| crystal | symmetry | system | method | remark | work function [eV] |
|---|---|---|---|---|---|
| intermetallic La₃RuIn(10-10) slab | #194 | film thickness 6.5 Å | BLYP | - | 2.1 |
| Ir4Rh | R-3m | (10-11) surface, 7.0 Å film | DFT-PBEsol | - | 5.3 |
| Au3AgIn5 | I-4m2 | (100) surface, 9.2 Å film | DFT-r2SCAN | - | 4.3 |
| ZrSnTe₄ (zirconium tin telluride) | #10 | two-dimensional structure, thickness 1 layer | r2SCAN+D3(BJ) | - | 5.4 |
| intermetallic Pd₆AuIn₈(0001) slab | #148 | film thickness 11.0 Å | DFT-PBEsol | - | 4.2 |
| Pt2CuZn | I4/mmm | (100) surface, 9.9 Å film | SOGGA | - | 5.0 |
| BaAuGe (barium gold germanide) | #187 | (11-20) face, film thickness 8.9 Å | r2SCAN+SOC | - | 3.1 |
| CaAuAgIn | F-43m | (110) surface, 7.3 Å film | r2SCAN+rVV10 | doubtful | 3.6 |
| WTi2VC4 | R3m | (11-20) surface, 7.5 Å film | SOGGA | - | 4.0 |
| Bi₄Sb₂SeTe₈ | - | Ge replacing Sb in a sheet, 1 in every 4 substituted | DFT-PBEsol | - | 5.1 |
| intermetallic Fe₃Pt₂(001) slab | #139 | film thickness 9.2 Å | WC | - | 4.0 |
| intermetallic Pd₇Ni₅ | - | (100) surface slab, thickness of about 11 Å, with substitution of the outermost Ni by Au | DFT-r2SCAN | - | 5.0 |
| Sc₂MoSi₂ (scandium molybdenum silicide) | #127 | (100) face, film thickness 6.7 Å | r2SCAN+SOC | - | 3.7 |
| Sr₆SiSn₂(10-10) slab | #189 | film thickness 7.5 Å | DFT-r2SCAN | - | 2.4 |
| W₃B₂ (tungsten boride) | #127 | (101) face, film thickness 8.4 Å | DFT-HSE06 | - | 4.2 |
| MnPt₇Si₂ (manganese platinum silicide) | #139 | (100) face, film thickness 7.9 Å | DFT (LDA) | not the ground state | 5.3 |